Q: What does LDA+U give for Co4P4SeS3 (R3)?
A: The relative permittivity ε_r (electronic contribution, averaged over directions) is 18.42 and the orientationally averaged refractive index in the long-wavelength limit is 4.292.

Q: What does DFT-PBEsol give for NaIn2GaI4 (sodium indium gallium iodide) (No. 10) (+1.5% uniaxial strain along [001]) (remark: doubtful)?
A: The relative permittivity ε_r (electronic contribution, averaged over directions) is 7.227 and the orientationally averaged refractive index in the long-wavelength limit is 2.688.

Task: estimate the DFT-PBEsol result for Sr2BiTaO6 (strontium bismuth tantalum oxide) (No. 148).
Answer: relative permittivity ε_r (electronic contribution, averaged over directions) 5.508, orientationally averaged refractive index in the long-wavelength limit 2.347 and optical anisotropy Δn (n_e − n_o) -0.041

Task: estimate the DFT (r2SCAN) result for Ba2CdWO6 (barium cadmium tungsten oxide) (No. 87).
Answer: relative permittivity ε_r (electronic contribution, averaged over directions) 4.455, orientationally averaged refractive index in the long-wavelength limit 2.111 and optical anisotropy Δn (n_e − n_o) 0.006

Q: What does DFT-PBEsol give for ScF3 (scandium(III) fluoride) (No. 164)?
A: The relative permittivity ε_r (electronic contribution, averaged over directions) is 2.838, the orientationally averaged refractive index in the long-wavelength limit is 1.685 and the optical anisotropy Δn (n_e − n_o) is 0.004.
In experiments on ScF3 (Pm-3m), the refractive index is 1.401 (at 589 nm, only one index listed).

Task: estimate the DFT-PBEsol result for Ba4Sn2SeS7 (No. 1).
Answer: relative permittivity ε_r (electronic contribution, averaged over directions) 5.385 and orientationally averaged refractive index in the long-wavelength limit 2.321

Task: estimate the DFT-PBEsol result for CsMg4Sb3 (cesium magnesium antimonide) (No. 123) (remark: doubtful).
Answer: relative permittivity ε_r (electronic contribution, averaged over directions) 9.040 and orientationally averaged refractive index in the long-wavelength limit 3.007

Q: What does DFT (r2SCAN) give for Ac2NOBr (No. 156)?
A: The relative permittivity ε_r (electronic contribution, averaged over directions) is 4.668 and the orientationally averaged refractive index in the long-wavelength limit is 2.160.

Q: What does DFT (LDA) give for HfGe2N4 (No. 122)?
A: The relative permittivity ε_r (electronic contribution, averaged over directions) is 7.088, the orientationally averaged refractive index in the long-wavelength limit is 2.662 and the optical anisotropy Δn (n_e − n_o) is -0.071.

Task: estimate the EV93 result for Ag2Al2S3Te (C2).
Answer: relative permittivity ε_r (electronic contribution, averaged over directions) 5.875 and orientationally averaged refractive index in the long-wavelength limit 2.424

Q: What does r2SCAN+D3(BJ) give for Li2CdSnS4 (I-42m) (-3% biaxial strain in the (001) plane)?
A: The relative permittivity ε_r (electronic contribution, averaged over directions) is 4.654, the orientationally averaged refractive index in the long-wavelength limit is 2.157 and the optical anisotropy Δn (n_e − n_o) is -0.065.

Q: What does DFT (LDA) give for Sr2TiPbO6 (strontium titanium lead oxide) (No. 225)?
A: The relative permittivity ε_r (electronic contribution, averaged over directions) is 5.578, the orientationally averaged refractive index in the long-wavelength limit is 2.362 and the optical anisotropy Δn (n_e − n_o) is 0.000.

Q: What does N12 give for MgCd2STe2 (No. 156) (remark: doubtful)?
A: The relative permittivity ε_r (electronic contribution, averaged over directions) is 6.988 and the orientationally averaged refractive index in the long-wavelength limit is 2.643.

Q: What does DFT-PBEsol give for CdZn4Se4Te (No. 44) (remark: doubtful)?
A: The relative permittivity ε_r (electronic contribution, averaged over directions) is 8.060, the lattice thermal conductivity (κ_xx + κ_yy + κ_zz)/3 at 300 K is 5.593 W/m·K, the isotropic average of the lattice thermal conductivity tensor at 300 K in the absence of isotopic disorder is 5.745 W/m·K and the orientationally averaged refractive index in the long-wavelength limit is 2.839.

Task: estimate the DFT-PBEsol result for Cd3Be3S2Se4 (No. 156) (remark: doubtful).
Answer: relative permittivity ε_r (electronic contribution, averaged over directions) 6.648 and orientationally averaged refractive index in the long-wavelength limit 2.578

Q: What does DFT-PBEsol give for Na3AgCl3Br (No. 221)?
A: The relative permittivity ε_r (electronic contribution, averaged over directions) is 3.358, the orientationally averaged refractive index in the long-wavelength limit is 1.833 and the optical anisotropy Δn (n_e − n_o) is 0.000.

Task: estimate the DFT-PBEsol result for CsScTe2 (P63/mmc) (remark: doubtful).
Answer: relative permittivity ε_r (electronic contribution, averaged over directions) 8.537, lattice thermal conductivity (κ_xx + κ_yy + κ_zz)/3 at 300 K 1.915 W/m·K, κ_L perpendicular to c at 300 K 2.076 W/m·K, c-axis lattice thermal conductivity at 300 K 1.591 W/m·K, isotropic average of the lattice thermal conductivity tensor at 300 K in the absence of isotopic disorder 1.925 W/m·K and orientationally averaged refractive index in the long-wavelength limit 2.922

Task: estimate the DFT (r2SCAN) result for MgZn5TeSSe4 (No. 8).
Answer: relative permittivity ε_r (electronic contribution, averaged over directions) 6.053 and orientationally averaged refractive index in the long-wavelength limit 2.460

Task: estimate the DFT-PBEsol result for Zr2HgI2Br2 (C2/m) (remark: doubtful).
Answer: relative permittivity ε_r (electronic contribution, averaged over directions) 10.89 and orientationally averaged refractive index in the long-wavelength limit 3.300

Q: What does DFT-PBEsol give for In4AlP5 (indium aluminum phosphide) (No. 82) (remark: doubtful)?
A: The relative permittivity ε_r (electronic contribution, averaged over directions) is 10.48, the lattice thermal conductivity (κ_xx + κ_yy + κ_zz)/3 at 300 K is 31.97 W/m·K, the κ_L perpendicular to c at 300 K is 32.22 W/m·K, the c-axis lattice thermal conductivity at 300 K is 31.47 W/m·K, the isotropic average of the lattice thermal conductivity tensor at 300 K in the absence of isotopic disorder is 32.12 W/m·K and the orientationally averaged refractive index in the long-wavelength limit is 3.237.

Task: estimate the DFT-PBEsol result for BeZn4SeTe4 (No. 160) (remark: doubtful).
Answer: relative permittivity ε_r (electronic contribution, averaged over directions) 8.488, lattice thermal conductivity (κ_xx + κ_yy + κ_zz)/3 at 300 K 11.10 W/m·K, κ_L perpendicular to c at 300 K 12.29 W/m·K, c-axis lattice thermal conductivity at 300 K 8.720 W/m·K, isotropic average of the lattice thermal conductivity tensor at 300 K in the absence of isotopic disorder 11.56 W/m·K and orientationally averaged refractive index in the long-wavelength limit 2.913

Task: estimate the DFT (r2SCAN) result for CsLaHgBr6 (P312) (at 1 GPa).
Answer: relative permittivity ε_r (electronic contribution, averaged over directions) 3.282, orientationally averaged refractive index in the long-wavelength limit 1.812 and optical anisotropy Δn (n_e − n_o) -0.107

Q: What does r2SCAN+D3(BJ) give for Mg2ZnCdS4 (magnesium zinc cadmium sulfide) (No. 82)?
A: The relative permittivity ε_r (electronic contribution, averaged over directions) is 4.515, the orientationally averaged refractive index in the long-wavelength limit is 2.125 and the optical anisotropy Δn (n_e − n_o) is 0.010.

Task: estimate the DFT-PBEsol result for Mg4AsSe2Cl (No. 139).
Answer: relative permittivity ε_r (electronic contribution, averaged over directions) 6.844 and orientationally averaged refractive index in the long-wavelength limit 2.616

Task: estimate the DFT-PBEsol result for the Ti-Au-In compound TiAuIn (No. 216) (remark: doubtful).
Answer: relative permittivity ε_r (electronic contribution, averaged over directions) 27.16 and orientationally averaged refractive index in the long-wavelength limit 5.212

Task: estimate the DFT-PBEsol result for HfSi3C4 (P-4m2) (remark: doubtful).
Answer: relative permittivity ε_r (electronic contribution, averaged over directions) 9.730 and orientationally averaged refractive index in the long-wavelength limit 3.119

Task: estimate the DFT-PBEsol result for BaSrScTaO6 (Cm).
Answer: relative permittivity ε_r (electronic contribution, averaged over directions) 4.871 and orientationally averaged refractive index in the long-wavelength limit 2.207

Task: estimate the DFT-PBEsol result for K2PdTe2 (potassium palladium telluride) (No. 71) (remark: doubtful).
Answer: relative permittivity ε_r (electronic contribution, averaged over directions) 8.046 and orientationally averaged refractive index in the long-wavelength limit 2.837

Q: What does AK13 give for Rb2MgCl4 (I4/mmm)?
A: The relative permittivity ε_r (electronic contribution, averaged over directions) is 2.206, the orientationally averaged refractive index in the long-wavelength limit is 1.485 and the optical anisotropy Δn (n_e − n_o) is -0.004.

Q: What does DFT (LDA) give for Sr2AsCl (No. 166) (+1% biaxial strain in the (0001) plane) (remark: doubtful)?
A: The relative permittivity ε_r (electronic contribution, averaged over directions) is 6.501 and the orientationally averaged refractive index in the long-wavelength limit is 2.550.

Q: What does r2SCAN+D3(BJ) give for Cs2Li4BiSb (cesium lithium bismuth antimonide) (No. 25) (remark: doubtful)?
A: The relative permittivity ε_r (electronic contribution, averaged over directions) is 6.041 and the orientationally averaged refractive index in the long-wavelength limit is 2.458.

Q: What does DFT-PBEsol give for TiGeN2O (No. 9)?
A: The relative permittivity ε_r (electronic contribution, averaged over directions) is 4.927 and the orientationally averaged refractive index in the long-wavelength limit is 2.220.